- cubic tin monophosphide: PBEsol B_0 84 GPa